First-principles data

When Ba<sub>2</sub>FeLi (space group R3m) is calculated with LDA (remark: doubtful: it includes the strain energy of another functional's geometry), the ΔE<sub>f</sub> is 0.57 eV atom⁻¹.

When SrMgO2 (space group P3121) is calculated with PBEsol+D3, the ΔE<sub>f</sub> is -2.89 eV atom⁻¹.